First-principles data

Ca₂Ir₃PtSn₄ (No. 115)
functional: DFT (r2SCAN)
Sn 5p orbital occupancy per atom: 2.9
Sn 5p-band center vs. E_F (occupied states): -3.69 eV

ordered Rb₁.₅Na₀.₅SeO₃ (No. 164)
functional: DFT (r2SCAN)
Rb 4p orbital occupancy per atom: 6.0
band center ε_4p − E_VBM of occupied Rb states: -9.02 eV
Se 4p orbital occupancy per atom: 2.2
band center ε_4p − E_VBM of occupied Se states: -4.47 eV
O 2p orbital occupancy per atom: 5.0
band center ε_2p − E_VBM of occupied O states: -1.97 eV

Ba₂PdSn₃ (No. 69)
functional: DFT (r2SCAN)
Sn 5p orbital occupancy per atom: 3.2
Sn 5p-band center vs. E_F (occupied states): -1.99 eV

Ti3PdC (C2/m)
functional: DFT (r2SCAN)
Ti 3d orbital occupancy per atom: 2.8
Ti 3d-band center vs. E_F (occupied states): -1.99 eV
Pd 4d orbital occupancy per atom: 9.2
Pd 4d-band center vs. E_F (occupied states): -3.82 eV
C 2p orbital occupancy per atom: 3.4
C 2p-band center vs. E_F (occupied states): -3.59 eV

C₂₈H₂₉NO₅ (No. 1)
functional: r²SCAN+rVV10
C 2p orbital occupancy per atom: 2.7
band center ε_2p − E_VBM of occupied C states: -5.37 eV
H 1s orbital occupancy per atom: 0.7
band center ε_1s − E_VBM of occupied H states: -6.00 eV
O 2p orbital occupancy per atom: 4.3
band center ε_2p − E_VBM of occupied O states: -4.61 eV

NiCuSb₂ (No. 164)
functional: DFT (r2SCAN)
Sb 5p orbital occupancy per atom: 3.5
Sb 5p-band center vs. E_F (occupied states): -3.80 eV

C14H14N8S4 (P21/c)
functional: r²SCAN+rVV10
S 3p orbital occupancy per atom: 4.1
band center ε_3p − E_VBM of occupied S states: -2.70 eV

C₆H₆O₄ (No. 11)
functional: r²SCAN+rVV10
C 2p orbital occupancy per atom: 2.6
band center ε_2p − E_VBM of occupied C states: -4.06 eV
H 1s orbital occupancy per atom: 0.8
band center ε_1s − E_VBM of occupied H states: -4.51 eV
O 2p orbital occupancy per atom: 4.3
band center ε_2p − E_VBM of occupied O states: -3.70 eV

AgInGa₁₁ (No. 12)
functional: DFT (r2SCAN)
Ga 4s orbital occupancy per atom: 1.2
Ga 4s-band center vs. E_F (occupied states): -5.55 eV
Ga 4p orbital occupancy per atom: 1.9
Ga 4p-band center vs. E_F (occupied states): -4.12 eV

ScTa2Fe9 (R-3m)
functional: DFT (r2SCAN)
Sc 3d orbital occupancy per atom: 1.9
Sc 3d-band center vs. E_F (occupied states): -2.06 eV
Ta 5d orbital occupancy per atom: 4.0
Ta 5d-band center vs. E_F (occupied states): -2.74 eV
Fe 3d orbital occupancy per atom: 6.8
Fe 3d-band center vs. E_F (occupied states): -2.55 eV

Pd8Zn2S (Immm)
functional: DFT (r2SCAN)
Pd 4d orbital occupancy per atom: 9.4
Pd 4d-band center vs. E_F (occupied states): -2.70 eV
Zn 3d orbital occupancy per atom: 10
Zn 3d-band center vs. E_F (occupied states): -6.95 eV
S 3p orbital occupancy per atom: 4.3
S 3p-band center vs. E_F (occupied states): -6.03 eV

Cs₃Y₃NpSe₈ (No. 166)
functional: r²SCAN+rVV10
Cs 5p orbital occupancy per atom: 6.0
band center ε_5p − E_VBM of occupied Cs states: -8.19 eV
Y 4d orbital occupancy per atom: 1.7
Np 6d orbital occupancy per atom: 2.3
Np 5f orbital occupancy per atom: 3.9
band center ε_5f − E_VBM of occupied Np states: -0.56 eV

AgSnF5 (C2/c)
functional: DFT (r2SCAN)
F 2p orbital occupancy per atom: 5.6
band center ε_2p − E_VBM of occupied F states: -4.30 eV

Eu₂H₃I (No. 164)
functional: DFT (r2SCAN)
Eu 5d orbital occupancy per atom: 1.4
band center ε_5d − E_VBM of occupied Eu states: -4.98 eV
Eu 4f orbital occupancy per atom: 6.9
band center ε_4f − E_VBM of occupied Eu states: -0.84 eV
H 1s orbital occupancy per atom: 1.1
band center ε_1s − E_VBM of occupied H states: -4.82 eV

C₁₄H₁₂N₂O₆Zn (No. 15)
functional: r²SCAN+rVV10
C 2p orbital occupancy per atom: 2.6
band center ε_2p − E_VBM of occupied C states: -4.85 eV
O 2p orbital occupancy per atom: 4.9
band center ε_2p − E_VBM of occupied O states: -4.09 eV

CsIn₂PuBr₆ (No. 1)
functional: r²SCAN+U
Cs 5p orbital occupancy per atom: 6.0
band center ε_5p − E_VBM of occupied Cs states: -7.97 eV
In 5s orbital occupancy per atom: 1.9
band center ε_5s − E_VBM of occupied In states: -2.42 eV
In 5p orbital occupancy per atom: 0.8
Pu 6d orbital occupancy per atom: 1.8

C₈H₁₈N₄O₅ (No. 5)
functional: r²SCAN+rVV10
N 2p orbital occupancy per atom: 3.6
band center ε_2p − E_VBM of occupied N states: -6.16 eV

C15H8Cl2Fe2O7 (P-1)
functional: r²SCAN+rVV10
Fe 3d orbital occupancy per atom: 6.8
band center ε_3d − E_VBM of occupied Fe states: -1.69 eV
H 1s orbital occupancy per atom: 0.7
band center ε_1s − E_VBM of occupied H states: -5.78 eV
C 2p orbital occupancy per atom: 2.5
band center ε_2p − E_VBM of occupied C states: -5.16 eV

ThCr2Si2-type BaCo2As2 (I4/mmm)
functional: DFT (r2SCAN)
As 4p orbital occupancy per atom: 4.1
As 4p-band center vs. E_F (occupied states): -3.89 eV

HfTiMnFe (No. 216)
functional: DFT (r2SCAN)
Fe 3d orbital occupancy per atom: 6.8
Fe 3d-band center vs. E_F (occupied states): -2.15 eV

Sc4CTe2S (P2/m)
functional: DFT (r2SCAN)
Sc 3d orbital occupancy per atom: 1.9
Sc 3d-band center vs. E_F (occupied states): -2.88 eV
C 2p orbital occupancy per atom: 3.5
C 2p-band center vs. E_F (occupied states): -2.58 eV
Te 5s orbital occupancy per atom: 1.7
Te 5s-band center vs. E_F (occupied states): -12.02 eV

Ca₃Rh₂Ge₄ (No. 12)
functional: DFT (r2SCAN)
Rh 4d orbital occupancy per atom: 8.5
Rh 4d-band center vs. E_F (occupied states): -2.82 eV
Ge 4s orbital occupancy per atom: 1.6
Ge 4s-band center vs. E_F (occupied states): -8.70 eV
Ge 4p orbital occupancy per atom: 3.2
Ge 4p-band center vs. E_F (occupied states): -2.84 eV

La₂Zn₃InGa₄ (No. 115)
functional: DFT (r2SCAN)
Ga 4p orbital occupancy per atom: 2.6
Ga 4p-band center vs. E_F (occupied states): -2.86 eV

Ba₄AuGa (No. 15)
functional: DFT (r2SCAN)
Ba 5p orbital occupancy per atom: 6.0
Ba 5p-band center vs. E_F (occupied states): -14.45 eV
Au 5d orbital occupancy per atom: 9.8
Au 5d-band center vs. E_F (occupied states): -4.64 eV
Ga 4s orbital occupancy per atom: 1.7
Ga 4s-band center vs. E_F (occupied states): -5.43 eV